Calculated properties

Calculations on cubic Rb6BiAsS8 (space group #215) with revTPSS (remark: doubtful: the cell and its end members may not have kept one structure) yield an energy of mixing from Rb3BiS4 and Rb3AsS4 in the I-43m structure of 2.205 meV/atom.